First-principles data

substitutional Ag on the Ru site at the Σ5(310)[001] symmetric tilt grain boundary of CsCl-type RuAl, 3.55 at/nm² of solute | DFT (r2SCAN) (remark: the solute's site lies off the boundary plane) | minimum Ag–Al separation: 2.44 Å | minimum Ag–Ru separation: 2.72 Å | minimum Ag–Ag separation: 2.98 Å | Bader charge of the Ag solute: -0.52 e | normal expansion relative to the clean grain boundary: 0.09 Å